When the initial uptake of tricarbonyl(trimethylenemethane)ruthenium after the inhibitor trimethoxy(propyl)silane (100 Pa; a layer with a one-molecule gap in each cell wherever it stays) on clean Pt(111) compared with amorphous SiO₂ with an OH density of 4.1 nm⁻² (precursor at 10 Pa) is calculated with transition-state theory on optB88-vdW//r2SCAN+rVV10 (no better than guessing on published processes) (remark: r2SCAN+rVV10 missed its lab check on sticking probabilities; first steps on ideal surfaces, not a film's selectivity; one patch of a glass that a learned potential made; the limits are for a further step that takes 1 s or no time; the reference surface relaxed to a lower form; the slab has a lower form; this approach missed its lab check on selectivity; uptake on Pt(111) is rough), the lower limit of log_10[R_uptake(Pt(111))/R_uptake(SiO₂)] at 250 °C is 9.5, the lower limit of log_10[R_uptake(Pt(111))/R_uptake(SiO₂)] at 350 °C is 8.8, the upper limit of the common logarithm of the uptake rate on Pt(111) divided by that on SiO₂, 250 °C is 13.6 and the upper limit of the common logarithm of the uptake rate on Pt(111) divided by that on SiO₂, 350 °C is 12.3.